First-principles data

## cadmium(II) selenide (CdSe), film, in (10-10) orientation,, ~11 Å thick, outermost Se replaced by S
DFT (PBEsol) results
average nearest-neighbour interatomic distance: 2.536 Å
out-of-plane distance between the outermost atoms: 8.768 Å
shortest interatomic distance between a substituted site and the remainder of the film: 2.415 Å

## Ge<sub>2</sub>Bi<sub>2</sub>S<sub>5</sub> (P-3m1, no. 164), 2D slab, 1L
hybrid DFT (HSE06) results
IP: 6.16 eV

## MgCdSSe (Cm, no. 8), neutral Mg vacancy (VMg) (next to 3 S and 1 Se), supercell size: 36 atoms
DFT (r2SCAN) results
calculated largest E<sub>g</sub> near the Fermi energy: 2.036 eV
calculated HOMO-LUMO energy gap ΔE<sub>HL</sub>: 0.000 eV

## Ti<sub>2</sub>Ta<sub>2</sub>C<sub>3</sub> (C2/m, no. 12), (0 0 1) facet, thickness t = 10.4 Å
DFT (r2SCAN) results
work function φ: 3.24 eV

## MnPdS2 (R-3m), (10-10) surface, 3.6 Å film
HISS results
magnetization M: 0.85 μ_B/atom

## TlGaO<sub>2</sub> (Ima2, no. 46)
hybrid DFT (HSE06) results
calculated largest E<sub>g</sub> near the Fermi energy: 3.245 eV
calculated HOMO-LUMO energy gap ΔE<sub>HL</sub>: 3.245 eV

## WRhNi<sub>6</sub> (I4/mmm, no. 139), (1 0 0) facet, thickness t = 3.6 Å
DFT (PBEsol) results
work function φ: 5.03 eV

## Mn3Rh, (111) film, about 8 Å thick, with Fe for the outermost Mn
DFT (r2SCAN) results
remark: doubtful: the cells may be in different spin or electronic states, so their differences needn't come from the stated change
density of states within about 0.2 eV of the Fermi energy: 1.250 states/eV per atom

## Ti<sub>4</sub>Nb<sub>3</sub> (I4/mmm, no. 139), (1 1 0) facet, thickness t = 6.9 Å
r2SCAN+D3(BJ) results
work function φ: 4.63 eV

## ordered Ta<sub>0.25</sub>Nb<sub>0.75</sub>Sn<sub>2</sub> (P422, no. 89)
DFT (PBEsol) results
bulk modulus K: 109 GPa

## LiScI<sub>4</sub> (C2/m, no. 12), 2D slab, number of layers: 2
HSE06+D3 results
calculated energy gap: 2.62 eV

## Ti<sub>4</sub>VC<sub>2</sub>N<sub>3</sub> (R3m, no. 160), Ti-site Sn (Sn<sub>Ti</sub>) (site 1 of 4), substituted fraction x = 1/16
HISS results
density of states within about 0.4 eV of the Fermi energy: 0.243 states/eV per atom

## Sn<sub>2</sub>TeS<sub>6</sub> (P-31m, no. 162), 2D slab, number of layers: 4
HSE06+D3 results
average nearest-neighbour interatomic distance: 2.571 Å
out-of-plane distance between the outermost atoms: 21.36 Å
mean interlayer d-spacing: 6.140 Å

## Zr<sub>2</sub>In (C2/m, no. 12), (1 0 0) facet, thickness t = 11.5 Å
HSE03 results
remark: doubtful: it includes the strain energy of another functional's geometry
surface formation energy: 1.43 J/m²

## Mn<sub>3</sub>Ga<sub>4</sub> (R-3m, no. 166), neutral Mn vacancy (VMn) (14-fold site), supercell size: 28 atoms
DFT (PBEsol) results
average outward relaxation of the first-neighbor shell around the defect: -0.015 Å
maximum host-atom displacement: 0.129 Å

## SrNiSi<sub>3</sub> (I4mm, no. 107), Si-site Ge (GeSi) (5-fold site), substituted fraction x = 1/27
hybrid DFT (HSE06) results
density of states within about 0.4 eV of the Fermi energy: 0.274 states/eV per atom

## Na<sub>3</sub>PuO<sub>4</sub> (Fmmm, no. 69), Pu-site W (WPu), substituted fraction x = 1/4
HISS results
calculated largest E<sub>g</sub> near the Fermi energy: 2.428 eV
calculated HOMO-LUMO energy gap ΔE<sub>HL</sub>: 2.428 eV
total magnetization of the cell: 10 μ_B
maximum local spin moment: 3.303 μ_B

## AgZnGaTe3 (Cm), (010) surface, 8.7 Å film
HSE12 results
E<sub>vac</sub> − E<sub>CBM</sub>: 3.37 eV

## BaY<sub>3</sub>Ru (P6<sub>3</sub>/mmc, no. 194)
DFT (PBEsol) results
remark: without LO-TO splitting
highest Γ-point phonon frequency: 207 1/cm

## ScCoNiGa (F-43m, no. 216), neutral antisite Co on the Sc sublattice (CoSc), supercell size: 32 atoms
DFT (r2SCAN) results
density of states within about 0.4 eV of the Fermi energy: 0.353 states/eV per atom
spin polarization P close to the Fermi level: 33.50 %
total magnetization of the cell: 14 μ_B
maximum local spin moment: 2.210 μ_B

## Mo<sub>4</sub>AlS<sub>8</sub> (F-43m, no. 216), Mo-site In (InMo), substituted fraction x = 1/8
hybrid DFT (HSE06) results
total magnetization of the cell: 0.997 μ_B
maximum local spin moment: 0.225 μ_B

## SrRhZn (P4/nmm, no. 129)
hybrid DFT (HSE06) results
calculated energy gap: 0.00 eV

## BeAg2I4 (#121)
DFT (PBEsol) results
calculated direct gap E<sub>g</sub>,dir: 2.374 eV

## CsH<sub>4</sub>AlO<sub>2</sub>F<sub>4</sub> (C2/c, no. 15), neutral Al self-interstitial (Al<sub>i</sub>), 24-atom simulation cell, with respect to the elemental phases
hybrid DFT (HSE06) results
defect formation energy: 1.81 eV

## BaPdO3 (P63mc)
SevenNet-0 (machine-learned potential) results
remark: without LO-TO splitting
highest Γ-point phonon frequency: 613 1/cm

## CoPtCu<sub>2</sub> (P4mm, no. 99), (1 1 0) facet, thickness t = 5.6 Å
hybrid DFT (HSE06) results
work function φ: 4.76 eV

## Hg<sub>6</sub>Te<sub>5</sub>Se (Pm, no. 6)
DFT (PBEsol) results
mixing enthalpy with respect to R3m HgSe and R3m HgTe: 6.677 meV/atom

## TaNi<sub>4</sub>Al<sub>5</sub> (P4/mmm, no. 123)
PET-OMat-S (machine-learned potential) results
average volume per atom: 12.9 Å³/atom

## Sc<sub>4</sub>GeN<sub>3</sub> (P6<sub>3</sub>/mmc, no. 194), Ge-site Sn (SnGe), doped with 25% tin
hybrid DFT (HSE06) results
density of states within about 0.4 eV of the Fermi energy: 0.146 states/eV per atom

## Ti3AuN2 (P63/mmc, #194), neutral titanium antisite on the gold site, 48-atom supercell, elemental reference states
DFT (r2SCAN) results
defect formation energy: 0.17 eV

## CoOsF<sub>6</sub> (R-3, no. 148), (11-20) facet, thickness t = 5.2 Å
r2SCAN+rVV10 results
remark: doubtful: the reference from which the result counts may be unsound
surface formation energy: 0.96 J/m²

## Mg<sub>2</sub>CdS<sub>2</sub>Se (Cmc2<sub>1</sub>, no. 36)
DFT (PBEsol) results
remark: without LO-TO splitting
highest Γ-point phonon frequency: 342 1/cm